Task: estimate the DFT-r2SCAN result for Zr3C2S (P63/mmc).
Answer: shortest Zr–C bond length 2.27 Å and shortest Zr–S bond length 2.70 Å

Task: estimate the DFT-r2SCAN result for NbThC2 (Pnma).
Answer: L* 72, redness (a*) 0.00, b* 1 and CIELAB chroma 1

Q: What does r2SCAN+rVV10 give for Gd7Cs2SiCl18 (R-3)?
A: The total magnetic moment per atom is 0.29 μ_B/atom.

Task: estimate the r2SCAN+rVV10 result for C11H24BrNO2 (P-1).
Answer: elastic constant C44 5.3 GPa, elastic constant C55 4.2 GPa, elastic constant C66 7.1 GPa, elastic constant C14 0.5 GPa, elastic constant C15 -1.0 GPa and elastic constant C16 2.3 GPa

Task: estimate the r2SCAN+rVV10 result for Hf2RbBr9 (P2/c).
Answer: calculated Eg (direct) 3.48 eV and calculated band gap including spin-orbit coupling 3.28 eV

Task: estimate the DFT-r2SCAN result for SmKFr2F6 (Fm-3m).
Answer: V/N 22.2 Å3/atom

Q: What does r2SCAN+rVV10 give for TaKS4 (C2/c)?
A: The shear modulus is 10.7 GPa, the Young's modulus of elasticity is 27.1 GPa, the Poisson's ratio (μ) is 0.26, the mass density is 3.75 g/cm^3, the K is 15.5 GPa and the A^U is 5.0.

Q: What does DFT-r2SCAN give for Al4CeC4 (I4/m)?
A: The ab-plane hole mass is 1.1 m_0 and the c-axis hole effective mass is 4.9 m_0.

Task: estimate the DFT-r2SCAN result for ZnAsF5 (C2/c).
Answer: V/N 13.3 Å3/atom

Task: estimate the DFT-r2SCAN result for Mg4SnS6 (Cc).
Answer: shortest Sn–S bond length 2.34 Å and shortest Mg–S bond length 2.45 Å

Task: estimate the DFT-r2SCAN result for Al3FeTi2 (P63/mmc).
Answer: heat of formation -0.37 eV/atom

Q: What does DFT-HSE06 give for Cu2CeCaSi2 (P-3m1)?
A: The calculated E_gap is 0.00 eV.

Q: What does DFT-r2SCAN give for Ti2MoNi (P4/mmm)?
A: The average atomic basin volume of titanium from Bader analysis is 10.2 Å3, the average atomic basin volume of molybdenum from Bader analysis is 20.1 Å3 and the average atomic basin volume of nickel from Bader analysis is 17.3 Å3.

Q: What does DFT-r2SCAN give for Mn2Pd8S (P4/mmm)?
A: The μ_0M_s is 0.64 T and the spin polarisation P(EF) is 2 %.

Task: estimate the r2SCAN+rVV10 result for RhFe2Se4 (C2/m).
Answer: worst-axis resistivity scaling figure of merit ρ0 × λ 74.4 ×10⁻¹⁶ Ω m²

Task: estimate the r2SCAN+rVV10 result for C11H8N3NiS4 (P-1).
Answer: spin splitting between the valence band edges 0.73 eV and fully spin-polarised energy range at the bottom of the conduction band 0.95 eV